First-principles data

Compound  System  Theory  Remark  Result
bare (111)-oriented platinum surface  ordered monolayer of the alkyne C8H6 (R-C≡CH → RCC* + ½ H2, R = phenyl), grafting density 4.28 molecules/nm², 2 per simulation cell  BEEF-vdW on rev-vdW-DF2 geometries  this kind of calculation missed its lab check; such changes were mostly too negative  work function shift ΔΦ on coating -2.41 eV
ZrO2(001) (monoclinic, clean surface)  ordered monolayer of the thiol C18H38S (R-SH → RS* + H*, R = octadecyl, H* on a surface anion), grafting density 2.48 molecules/nm², 2 per simulation cell  BEEF-vdW on rev-vdW-DF2 geometries  this kind of calculation missed its lab check; such changes were mostly too negative; the surface may rebuild to a lower form; includes a rearrangement of the surface  work function shift ΔΦ on coating (vacuum-level step, excluding band bending) -0.52 eV
bare α-Al2O3(1-102)  ordered monolayer of the thiol C18H38S (R-SH → RS* + H*, R = octadecyl, H* on a surface anion), 2.74 molecules per nm², 2 per cell  BEEF-vdW on rev-vdW-DF2 geometries  this kind of calculation missed its lab check; such changes were mostly too negative  work function shift ΔΦ on coating (vacuum-level step, excluding band bending) 0.20 eV
bare anatase TiO2(101)  ordered monolayer of the phosphonic acid C12H24F3O3P (R-PO(OH)2 → RPO3H* + H*, R = 12,12,12-trifluorododecyl, H* on a surface anion), 2.58 molecules per nm², 1 per cell  rev-vdW-DF2  this kind of calculation missed its lab check; such changes were mostly too negative  work function shift ΔΦ on coating (vacuum-level step, excluding band bending) -1.13 eV
bare (110)-oriented molybdenum surface  ordered monolayer of the carboxylic acid C12H24O3 (R-COOH → RCOO* + ½ H2, R = 11-hydroxyundecyl), grafting density 4.77 molecules/nm², 1 per simulation cell  BEEF-vdW on rev-vdW-DF2 geometries  this kind of calculation missed its lab check; such changes were mostly too negative; a carboxylate has bent over, and binds through its carbon too  work function shift ΔΦ on coating -0.11 eV
bare (111)-oriented gold surface  ordered monolayer of the thiol C6H5F9S (R-SH → RS* + ½ H2, R = 1H,1H,2H,2H-perfluorohexyl), grafting density 2.29 molecules/nm², 1 per simulation cell  BEEF-vdW on rev-vdW-DF2 geometries  this kind of calculation missed its lab check; without the metal adatoms that real thiolates bind; such changes were mostly too negative; without the herringbone reconstruction  work function shift ΔΦ on coating -0.10 eV
bare (110)-oriented niobium surface  ordered monolayer of the phosphonic acid C18H39O3P (R-PO(OH)2 → RPO3H* + ½ H2, R = octadecyl), grafting density 5.21 molecules/nm², 2 per simulation cell  optB88-vdW on rev-vdW-DF2 geometries  this kind of calculation missed its lab check; such changes were mostly too negative; noisy by about 0.05 eV  work function shift ΔΦ on coating -2.37 eV
4H-SiC (0001) bearing a single OH on each uppermost Si atom  ordered monolayer of the aminosilane C16H34F3NSi (O-H* + R-SiMe2(NMe2) → O-SiMe2R* + HNMe2, R = 12,12,12-trifluorododecyl), grafting density 2.44 molecules/nm², 1 per simulation cell  rev-vdW-DF2  this kind of calculation missed its lab check; on the hexagonally stacked one of this polytype's two terraces; such changes were mostly too negative; the uncoated slab has two close forms, which differ in work function  work function shift ΔΦ on coating (vacuum-level step, excluding band bending) 0.48 eV
bare GaN(10-10) surface  ordered monolayer of the carboxylic acid C7HF5O2 (R-COOH → RCOO* + H*, R = pentafluorophenyl, H* on a surface anion), grafting density 4.06 molecules/nm², 2 per simulation cell  rev-vdW-DF2  this kind of calculation missed its lab check; such changes were mostly too negative  work function shift ΔΦ on coating (vacuum-level step, excluding band bending) 0.41 eV
uncoated wurtzite-phase ZnO (10-10)  ordered monolayer of the amine C12H27N (R-NH2 → RNH2*, R = dodecyl), grafting density 4.47 molecules/nm², 3 per simulation cell  rev-vdW-DF2  this kind of calculation missed its lab check; such changes were mostly too negative  work function shift ΔΦ on coating (vacuum-level step, excluding band bending) -2.62 eV
bare (111)-oriented nickel surface  ordered monolayer of the thiol C11H25NS (R-SH → RS* + ½ H2, R = 11-aminoundecyl), grafting density 5.5 molecules/nm², 2 per simulation cell  rev-vdW-DF2  this kind of calculation missed its lab check; such changes were mostly too negative  work function shift ΔΦ on coating -1.68 eV
clean h-La2O3(0001) surface  ordered monolayer of the amine C8H19N (R-NH2 → RNH2*, R = octyl), grafting density 3.74 molecules/nm², 2 per simulation cell  rev-vdW-DF2  this kind of calculation missed its lab check; such changes were mostly too negative  work function shift ΔΦ on coating (vacuum-level step, excluding band bending) -1.15 eV
β-Si3N4(0001) surface with 6.0 OH/nm² and 6.0 NH/nm²  ordered monolayer of the silanetriol C6H3F5O3Si (O-H* + R-Si(OH)3 → O-Si(OH)2R* + H2O, R = pentafluorophenyl), grafting density 2 molecules/nm², 1 per simulation cell  r2SCAN+rVV10 on rev-vdW-DF2 geometries  this kind of calculation missed its lab check; such changes were mostly too negative; the silanes aren't cross-linked  work function shift ΔΦ on coating (vacuum-level step, excluding band bending) -1.23 eV
HfO2(001) (monoclinic, clean surface)  ordered monolayer of the phosphonic acid C6H6F9O3P (R-PO(OH)2 → RPO3H* + H*, R = 1H,1H,2H,2H-perfluorohexyl, H* on a surface anion), grafting density 1.9 molecules/nm², 1 per simulation cell  optB88-vdW on rev-vdW-DF2 geometries  this kind of calculation missed its lab check; such changes were mostly too negative; the surface may rebuild to a lower form; protons moved, so the layer isn't quite the equation's product; includes a rearrangement of the surface  work function shift ΔΦ on coating (vacuum-level step, excluding band bending) -1.04 eV
bare (110)-oriented tungsten surface  ordered monolayer of the carboxylic acid C7HF5O2 (R-COOH → RCOO* + ½ H2, R = pentafluorophenyl), grafting density 3.54 molecules/nm², 2 per simulation cell  r2SCAN+rVV10 on rev-vdW-DF2 geometries  this kind of calculation missed its lab check; such changes were mostly too negative; a carboxylate has bent over, and binds through its carbon too  work function shift ΔΦ on coating -0.23 eV
bare (110)-oriented copper surface  ordered monolayer of the thiol C12H26S (R-SH → RS* + ½ H2, R = dodecyl), grafting density 4.46 molecules/nm², 2 per simulation cell  optB88-vdW on rev-vdW-DF2 geometries  this kind of calculation missed its lab check; without the metal adatoms that real thiolates bind; such changes were mostly too negative; noisy by about 0.05 eV; a thicker slab binds a little more weakly  work function shift ΔΦ on coating -0.72 eV